When electrons in MgHgCd2S4 (I-42m) is calculated with HSE06 + spin-orbit coupling, the Seebeck coefficient at 900 K (doping 1e+18 per cm³) is -432 μV/K, the Seebeck coefficient at 900 K (doping 1e+19 per cm³) is -241 μV/K and the Seebeck coefficient at 900 K (doping 1e+20 per cm³) is -89 μV/K. When BaCaZnAs₂ (#36) is calculated with r²SCAN+rVV10, the spontaneous polarisation is 17.3 μC/cm², the switching barrier upper bound is 34.8 meV/atom, the polar well depth upper bound is 34.8 meV/atom, the ideal switching field upper bound is 18.6 MV/cm and the non-polar reference's energy above the crystal is 34.8 meV/atom. When positive charge carriers (holes) in K₂ThF₆ (#189) is calculated with r²SCAN + spin-orbit coupling (remark: The holes are so heavy that they may hop rather than move in bands, which the calculation assumes), the highest power factor over relaxation time (300 K) is 11 ×10¹⁰ W/(m K² s), the highest power factor over relaxation time (600 K) is 13 ×10¹⁰ W/(m K² s) and the highest power factor over relaxation time (900 K) is 13 ×10¹⁰ W/(m K² s). When free carriers (electrons) in La₂AgCuO₂S₂ (#115) is calculated with HSE06 + spin-orbit coupling, the highest power factor over relaxation time (300 K) is 2.4 ×10¹⁰ W/(m K² s), the highest power factor over relaxation time (600 K) is 6.3 ×10¹⁰ W/(m K² s) and the highest power factor over relaxation time (900 K) is 10 ×10¹⁰ W/(m K² s).